Calculated properties

| crystal | system | functional | remark | result |
|---|---|---|---|---|
| the reaction cyclo[C(CH2CH3)CCHCHCH]* → cyclo[C(CHCH3)CCHCHCH]* + H* on Ru(10-15) | - | harmonic transition-state theory on optB88-vdW//rev-vdW-DF2 | the same calculation in rev-vdW-DF2 missed its lab check on barriers | log10 of the forward rate constant in s⁻¹ at 200 °C 8.5; log10 of the forward rate constant in s⁻¹ at 300 °C 9.2; log10 of the forward rate constant in s⁻¹ at 400 °C 9.8; common logarithm of the rate constant of the back reaction in s⁻¹ per site, at 300 °C and unit coverages 5.8 |
| SiH4* → SiH3* + H* on Mo(110) precovered with 3.6 Br/nm² | 1.12 nm² cell | harmonic transition-state theory on optB88-vdW//rev-vdW-DF2 | the same calculation in rev-vdW-DF2 missed its lab check on clean surfaces' barriers; an adsorbed state may be short-lived; it may split as it lands | log10 of the forward rate constant in s⁻¹ at 200 °C 12.4; log10 of the forward rate constant in s⁻¹ at 300 °C 12.5; log10 of the forward rate constant in s⁻¹ at 400 °C 12.5 |
| the reaction Rh(acac)(CO)2* → Rh(acac)(CO)* + CO* on Rh(111) precovered with 5.1 H per nm² | 1.57 nm² cell, acac: acetylacetonate | harmonic transition-state theory on rev-vdW-DF2 | this method missed its lab check on clean surfaces' barriers; may be too fast, as any rise to the separated fragments isn't counted | log10 of the forward rate constant in s⁻¹ at 200 °C 10.2; log10 of the forward rate constant in s⁻¹ at 300 °C 10.7; log10 of the forward rate constant in s⁻¹ at 400 °C 11.1; log10 of the reactive sticking coefficient at 300 °C, neglecting site blocking by the layer 0.0 |